With HSE06 on r2SCAN geometries, we obtain for an O atom (bonded to 1 In, 1 Ga and 1 Zn; 3.21 Å from the defect) at interstitial H (charge +1; as a hydroxyl; nearest metals Zn at 2.4 Å, In at 2.7 Å, In at 2.9 Å, Zn at 2.9 Å and In at 2.9 Å) in amorphous InGaZnO4 (remark: such values missed their lab check; a learned potential made the glass; includes a lasting rearrangement of the glass) a ¹⁷O QCC (C_Q) of 4.95 MHz.